{"compound": "Ti4MoCo3", "space_group": "P4/mmm, #123", "method": "r2SCAN+DMFT at 600 K with a fixed double counting", "remark": "with mostly assumed scattering", "κe(600 K) from paramagnetic DMFT [W/(m K)]": 30.1}